Formula  Symmetry  Functional  Remark  top zone-centre optical mode [cm-1]
As2Cd2KRb  P4mm, no. 99  PET-OMAD-S (machine-learned potential)  without LO-TO splitting  166